First-principles data

At the r²SCAN+rVV10 level, Rh2Sn3S3 (#148) shows a shear modulus of 60 GPa and a Young's modulus of 152 GPa.
According to r²SCAN+rVV10, SrHfZn3 (#166) has a shear modulus of 24 GPa and a Young's modulus of 63 GPa.
At the r2SCAN level, Cs2Zn3Te2S2 (Ima2) shows a shear modulus of 14 GPa and a Young's modulus of 35 GPa.
At the PBEsol level, NbMo2ZnN (#129) shows a shear modulus of 111 GPa and a Young's modulus of 283 GPa.
According to r2SCAN, Ag5V2O8 (P-4) has a shear modulus of 12 GPa and a Young's modulus of 33 GPa.
At the r2SCAN level, Ru4GaAl4Ge (#25) shows a shear modulus of 110 GPa and a Young's modulus of 279 GPa.
At the r²SCAN+rVV10 level, CsSbTeSe (#160) shows a shear modulus of 18 GPa and a Young's modulus of 46 GPa.
According to r²SCAN+rVV10, TaNb5O8(PO4)4F2 (P21/c) has a shear modulus of 58 GPa and a Young's modulus of 136 GPa.
According to PBEsol, Ti13Pt19N6 (Pm-3m) has a shear modulus of 108 GPa and a Young's modulus of 284 GPa.
According to r2SCAN, BaSrSc6Ti2Os6Sb2 (P4mm) has a shear modulus of 46 GPa and a Young's modulus of 114 GPa.
At the r²SCAN+D4 level, Ba3VSe5 (I4/mcm) shows a shear modulus of 21 GPa and a Young's modulus of 53 GPa.
According to r2SCAN, LaRu3B2 (#191) has a shear modulus of 103 GPa and a Young's modulus of 267 GPa.
At the r²SCAN+rVV10 level, Zn3BeSe4 (#215) shows a shear modulus of 35 GPa and a Young's modulus of 89 GPa.
At the r²SCAN+rVV10 level, Pt7Te (#225) shows a shear modulus of 25 GPa and a Young's modulus of 74 GPa.
According to r²SCAN+rVV10, TlBO3 (#62) has a shear modulus of 40 GPa and a Young's modulus of 109 GPa.
At the r2SCAN level, Si2O(BO3)2 (#150) shows a shear modulus of 14 GPa and a Young's modulus of 30 GPa.
At the r2SCAN level, BaCa2Cl6 (#162) shows a shear modulus of 9 GPa and a Young's modulus of 25 GPa.
According to r²SCAN+rVV10, Pb2ZrTiO8 (#13) has a shear modulus of 62 GPa and a Young's modulus of 164 GPa.
According to r2SCAN, AgAl2F7 (#74) has a shear modulus of 48 GPa and a Young's modulus of 114 GPa.
According to r2SCAN, Mg2RuO4 (#91) has a shear modulus of 67 GPa and a Young's modulus of 177 GPa.
At the r²SCAN+rVV10 level, LiCa3AlAs2Se2 (P2/m) shows a shear modulus of 40 GPa and a Young's modulus of 97 GPa.
At the r2SCAN level, RhPtGe (F-43m) shows a shear modulus of 68 GPa and a Young's modulus of 185 GPa.
According to r2SCAN, Ni3Pt13Cu2 (#162) has a shear modulus of 87 GPa and a Young's modulus of 233 GPa.
According to PBEsol, Na2Ni3O7 (P-1) has a shear modulus of 27 GPa and a Young's modulus of 72 GPa.